First-principles data

clean GaN(10-10), reaction NH3(g) → NH2* + H* (dissociative adsorption; NH2 goes to the Ga atom and H to the N atom) at two bonded surface atoms (bare Ga and bare N), 1.32 nm² cell
functional: r2SCAN+rVV10
transition-state interatomic distance of the N–Ga bond made in the reaction: 1.98 Å
transition-state interatomic distance of the H–N bond made in the reaction: 1.39 Å
d(N–H) at the TS (bond cleaved): 1.27 Å
lower limit of the transition-state imaginary frequency: 1379 cm-1

adsorbate-free GaN(10-10) with one Al incorporated in the top layer at the closest like site not bonded to the reaction center, reaction NH3(g) → NH2* + H* (dissociative adsorption; NH2 goes to the Ga atom and H to the N atom) at two bonded surface atoms (bare Ga and bare N), 1.32 nm² surface cell
functional: r2SCAN+rVV10
transition-state interatomic distance of the N–Ga bond made in the reaction: 1.98 Å
transition-state interatomic distance of the H–N bond made in the reaction: 1.40 Å
d(N–H) at the TS (bond cleaved): 1.27 Å
lower limit of the transition-state imaginary frequency: 1375 cm-1